Computed values

RuZr₅ (space group Cmmm) / DFT-PBEsol / formation energy from the elements -0.2 eV/atom
AuCdCuSiTe₄ (space group I4̄) / N12 / incompressibility 51 GPa
F₆Tl₂Zr (space group P3̄m1), (0001) in-plane biaxial strain of +3% / WC / calculated band-gap energy 5.0 eV
MgO₂Sr (space group P4/nmm) / DFT-PBEsol (remark: doubtful) / hole conductivity effective mass (directional harmonic mean) 1.484 m_0
As₄BeHgPb₂ (space group I4̄2m) / DFT-r2SCAN / frequency of the lowest Γ-point optical mode (negative values denote imaginary frequencies) 37.80 cm^-1
scandium sesquiselenide (space group C2/c), using the Sc₂S₃ cell parameters / DFT-PBEsol / D(E) averaged from about 0.2 eV below to about 0.2 eV above EF 0.051 states/eV per atom
CaGaMgO₆Pt (space group R3) / DFT-HSE06 / D(E) averaged from about 0.4 eV below to about 0.4 eV above EF 0.322 states/eV per atom / Hill-averaged shear modulus GH 67.82 GPa / Young's modulus (Voigt–Reuss–Hill average) 181.0 GPa / C11 301.3 GPa / C12 158.2 GPa / C13 129.4 GPa
HfPt2Si2 (space group I4/mmm) / RPA@r²SCAN / formation energy from the elements -0.7 eV/atom
HfN₂Zn (space group I4̄2d) / DFT-PBEsol / Hill-averaged shear modulus GH 47.17 GPa / Young's modulus (Voigt–Reuss–Hill average) 128.4 GPa / total energy with respect to the P3m1 structure 121.8 meV per atom / VRH Poisson's ratio 0.361 / longitudinal acoustic velocity (polycrystalline average) 5.059 km/s
GeNiO₃ (space group R3̄) / TASK / calculated band-gap energy 2.3 eV
AlAsInP (space group Pmm2), (001) in-plane biaxial strain of +1% / M06-SX / calculated band-gap energy 1.9 eV
BGaInP₃ (space group P6₃mc) / PET-MAD-S 1.6 (machine-learned potential) (remark: without LO-TO splitting) / ω_max(Γ) 702 cm^-1